Calculated properties

Compound	Space group	Functional	Remark	Bulk modulus [GPa]
Co₄Al₃Ni₃	P3m1, #156	PET-OMat-S (machine-learned potential)	-	152
Li₂Bi₂O₂SSe	P4mm, #99	SevenNet-l3i5+D3(BJ) (machine-learned potential)	-	73
VAl4	Im-3m	r2SCAN meta-GGA	-	79
Ba3ScAlO6	Cmmm	SevenNet-l3i5 (machine-learned potential)	-	96
PuIn2	P6/mmm	SevenNet-l3i5 (machine-learned potential)	not the ground state	263
PtTiGeSi	P4mm, #99	DFT (PBEsol)	-	157
Zr5TaGe4	P4/m	PET-OMAD-S (machine-learned potential)	-	127
Zr₂MnFeIr₂Al₂	P-4m2, #115	DFT (PBEsol)	-	201
TiRh₂Al₅	P2/m, #10	MACE-MPA-0 (machine-learned potential)	-	141
K₂ZrTaS₆	Fm-3m, #225	HSE06 hybrid DFT	-	79
ordered Cs₁.₅Rb₀.₅Se	P-4m2, #115	DFT (PBEsol)	-	14
V₃NbMn₄	Pmmm, #47	MACE-MPA-0 (machine-learned potential)	-	246
ThCu₂As₂	P-3m1, #164	r2SCAN meta-GGA	doubtful: the cell is unstable against strain in DFT	102
Rh₃Co₁₃	Cmm2, #35	MACE-MPA-0 (machine-learned potential)	-	206
KIn₃Sb₂Te₂	P-4m2, #115	PET-MAD-S 1.6 (machine-learned potential)	doubtful: the cell is unstable against strain in DFT	29
SnSe₂	Pbca, #61	r2SCAN meta-GGA	doubtful	40